First-principles data

wurtzite GaN in P63mc, Co on Ga's site, charge -1, spin 3/2, about C3v symmetry, nucleus: Ga with 4 N at 1.92 to 1.96 Å, 3.16 Å from the atom with the most spin, mean of 3 alike / DD-PBE0 on HSE06 geometries (remark: the isotropic part lacks core polarization) / isotropic hyperfine parameter a(⁶⁹Ga): 2.22 MHz / ⁶⁹Ga anisotropic hyperfine parameter b (A∥ = a + 2b): 0.48 MHz